DFT results

Formula & Space group & System & Theory & Remark & Result \\
\hline
molybdenum trifluoride & R3̄c, no. 167 & - & r2SCAN+rVV10 & not the ground state; doubtful: it relaxed to a cell whose proportions differ from the given one's by over 8% & computed band gap 1.96 eV \\
SrNiGe & P4/nmm, no. 129 & - & PBEsol+DMFT & - & largest lasting moment of a d shell in the paramagnet 0.093 μB; largest instantaneous moment of a d shell 0.977 μB; mass enhancement of the quasiparticles 1.195 \\
ordered NaAl₀.₅Ga₀.₅S₂ & I4̄, no. 82 & - & MS-PBEl & - & computed smallest direct gap 3.816 eV \\
TiVMo₂O₆ & R3, no. 146 & (0001) in-plane biaxial strain of +1.2% & HSE06 hybrid DFT & doubtful & largest spin moment on one atom 2.278 μB \\